Calculated properties

LAK on r2SCAN geometries predicts that an O atom (bonded to 1 In, 1 Ga and 1 Zn; 2.58 Å from the defect) at an O vacancy holding one H (charge -1; as H on metal; the missing O was bonded to 1 In and 3 Zn; nearest metals Zn at 1.7 Å, Zn at 1.9 Å, In at 2.0 Å, Zn at 2.1 Å and Zn at 3.3 Å) in amorphous phase of In-Ga-Zn-O with 3:1:2 cation stoichiometry (remark: such values missed their lab check; a learned potential made the glass; it may ionize in a larger cell; metals trap two of the electrons, and in HSE06 such forms are almost never as stable as charge +1) has a ¹⁷O quadrupole coupling constant (C_Q) of 3.83 MHz. HSE06 on r2SCAN geometries gives an O atom (bonded to 2 In and 2 Ga; 3.32 Å from the defect) at an O vacancy holding one H (charge +1; as H on metal; the missing O was bonded to 1 In, 1 Ga and 1 Zn; nearest metals Ga at 1.8 Å, In at 2.1 Å, Zn at 2.3 Å, Ga at 3.1 Å and In at 3.7 Å) in amorphous In-Ga-Zn oxide (In:Ga:Zn = 3:2:1) (remark: such values missed their lab check; a learned potential made the glass) a ¹⁷O quadrupole coupling constant (C_Q) of 3.23 MHz. r2SCAN meta-GGA predicts that an O atom (neighbours In at 2.17 Å (which has 5 O), In at 2.19 Å (5 O), In at 2.26 Å (4 O), In at 2.32 Å (5 O); 2.41 Å from the defect) at an O vacancy (charge 0; the missing O was bonded to 3 In; nearest metals In at 1.6 Å, In at 1.8 Å, In at 2.3 Å, Ga at 3.6 Å and In at 3.8 Å) in amorphous In-Ga mixed oxide with a molar In-to-Ga ratio of 3:1 (remark: such values missed their lab check; a learned potential made the glass) has a ¹⁷O quadrupole coupling constant (C_Q) of -3.60 MHz and an EFG tensor asymmetry of 0.32. LAK on r2SCAN geometries gives an O atom (bonded to 4 In; 2.87 Å from the defect) at interstitial H (charge -1; as a hydroxyl; nearest metals In at 2.3 Å, In at 2.7 Å, In at 2.7 Å, In at 2.8 Å and In at 3.1 Å) in a-In2O3 (remark: such values missed their lab check; a learned potential made the glass; it may ionize in a larger cell; metals trap two of the electrons, and in HSE06 such forms are almost never as stable as charge +1; includes a lasting rearrangement of the glass; the sign means little, as η is near 1) a ¹⁷O quadrupole coupling constant (C_Q) of -1.99 MHz. HSE06 on r2SCAN geometries gives an O atom (bonded to 3 In and 1 Ga; 3.96 Å from the defect) at an O vacancy holding two H (charge 0; as two H on metals; the missing O was bonded to 3 In and 1 Zn; nearest metals In at 2.1 Å, In at 2.1 Å, Zn at 2.3 Å, In at 2.5 Å and Zn at 2.9 Å) in amorphous phase of In-Ga-Zn-O with 3:1:1 cation stoichiometry (remark: such values missed their lab check; a learned potential made the glass) a ¹⁷O quadrupole coupling constant (C_Q) of 1.85 MHz. r2SCAN meta-GGA predicts that an O atom (bonded to 4 Zn; 3.67 Å from the defect) at an O vacancy (charge +2; the missing O was bonded to 1 Ga and 2 Zn; nearest metals Zn at 2.4 Å, Ga at 2.4 Å, Zn at 3.0 Å, Zn at 3.2 Å and Zn at 3.5 Å) in amorphous Ga-Zn mixed oxide with a molar Ga-to-Zn ratio of 1:2 (remark: such values missed their lab check; a learned potential made the glass) has a ¹⁷O quadrupole coupling constant (C_Q) of -2.70 MHz and an EFG tensor asymmetry of 0.72. HSE06 on r2SCAN geometries predicts that an O atom (bonded to 3 In and 1 Zn; 3.86 Å from the defect) at interstitial H (charge +1; as a hydroxyl; nearest metals Zn at 2.4 Å, Zn at 2.5 Å, Zn at 2.5 Å, In at 2.6 Å and In at 2.7 Å) in amorphous phase of In-Ga-Zn-O with 5:1:3 cation stoichiometry (remark: such values missed their lab check; a learned potential made the glass; the structure isn't a minimum in HSE06; includes a lasting rearrangement of the glass) has a ¹⁷O quadrupole coupling constant (C_Q) of -2.88 MHz. LAK on r2SCAN geometries gives an O atom (bonded to 2 In and 2 Zn at 1.98 to 2.21 Å) in amorphous In-Zn mixed oxide with a molar In-to-Zn ratio of 1:2 (defect-free, melt-quenched sample 6) (remark: such values missed their lab check; a learned potential made the glass; the sign means little, as η is near 1) a ¹⁷O quadrupole coupling constant (C_Q) of -2.58 MHz. LAK on r2SCAN geometries gives an O atom (bonded to 2 Ga and 1 Zn at 1.82 to 1.95 Å) in amorphous Ga-Zn mixed oxide with a molar Ga-to-Zn ratio of 1:1 (defect-free, melt-quenched sample 3) (remark: such values missed their lab check; a learned potential made the glass) a ¹⁷O quadrupole coupling constant (C_Q) of 3.70 MHz. HSE06 on r2SCAN geometries predicts that an O atom (bonded to 2 Ga and 1 Zn; 3.01 Å from the defect) (the lower in coupling of 2 such) at an O vacancy holding one H (charge +1; as H on metal; the missing O was bonded to 2 Ga and 1 Zn; nearest metals Ga at 1.7 Å, Zn at 3.0 Å, Ga at 3.0 Å, Ga at 3.2 Å and Ga at 3.5 Å) in amorphous Ga-Zn mixed oxide with a molar Ga-to-Zn ratio of 2:1 (remark: such values missed their lab check; a learned potential made the glass; includes a lasting rearrangement of the glass) has a ¹⁷O quadrupole coupling constant (C_Q) of 5.17 MHz. LAK on r2SCAN geometries predicts that an O atom (bonded to 1 In and 2 Ga; 2.82 Å from the defect) at an O vacancy (charge +2; the missing O was bonded to 1 Ga and 3 Zn; nearest metals Zn at 2.3 Å, Zn at 2.4 Å, Zn at 2.6 Å, Ga at 3.0 Å and Zn at 3.4 Å) in amorphous phase of In-Ga-Zn-O with 2:1:3 cation stoichiometry (remark: such values missed their lab check; a learned potential made the glass) has a ¹⁷O quadrupole coupling constant (C_Q) of 4.67 MHz. HSE06 on r2SCAN geometries gives an O atom (bonded to 2 In and 2 Zn; 3.23 Å from the defect) at an O vacancy holding two H (charge +2; as one H on metal and a hydroxyl; the missing O was bonded to 3 In and 1 Zn; nearest metals In at 2.2 Å, In at 2.4 Å, Zn at 2.5 Å, In at 3.1 Å and In at 3.2 Å) in amorphous phase of In-Ga-Zn-O with 1:3:6 cation stoichiometry (remark: such values missed their lab check; a learned potential made the glass) a ¹⁷O quadrupole coupling constant (C_Q) of -2.50 MHz. LAK on r2SCAN geometries predicts that an O atom (neighbours Ga at 1.85 Å (which has 4 O), Zn at 2.10 Å (4 O), Zn at 2.11 Å (4 O), In at 2.48 Å (6 O); 1.64 Å from the defect) at an O vacancy (charge +2; the missing O was bonded to 1 In, 1 Ga and 2 Zn; nearest metals Zn at 1.9 Å, Zn at 2.2 Å, Ga at 2.4 Å, In at 2.6 Å and Zn at 3.1 Å) in amorphous phase of In-Ga-Zn-O with 5:1:6 cation stoichiometry (remark: such values missed their lab check; a learned potential made the glass) has a ¹⁷O quadrupole coupling constant (C_Q) of -2.78 MHz and an EFG tensor asymmetry of 0.76. LAK on r2SCAN geometries gives an O atom (bonded to 3 Ga; 2.39 Å from the defect) at an O vacancy (charge 0; the missing O was bonded to 4 Ga; nearest metals Ga at 1.2 Å, Ga at 1.7 Å, Ga at 2.2 Å, Ga at 2.5 Å and Ga at 3.5 Å) in a-Ga2O3 (remark: such values missed their lab check; a learned potential made the glass) a ¹⁷O quadrupole coupling constant (C_Q) of 3.79 MHz. LAK on r2SCAN geometries predicts that an O atom (bonded to 1 In and 3 Zn at 1.93 to 2.18 Å) in amorphous phase of In-Ga-Zn-O with 1:1:4 cation stoichiometry (defect-free, melt-quenched sample 5) (remark: such values missed their lab check; a learned potential made the glass) has a ¹⁷O quadrupole coupling constant (C_Q) of -3.71 MHz. LAK on r2SCAN geometries predicts that an O atom (bonded to 2 In and 1 Ga; 3.95 Å from the defect) at an O vacancy (charge 0; the missing O was bonded to 1 In and 2 Ga; nearest metals Ga at 1.4 Å, In at 1.7 Å, Ga at 2.6 Å, Ga at 3.5 Å and Ga at 3.5 Å) in amorphous In-Ga oxide (In:Ga = 1:5) (remark: such values missed their lab check; a learned potential made the glass; includes a lasting rearrangement of the glass) has a ¹⁷O quadrupole coupling constant (C_Q) of 4.95 MHz.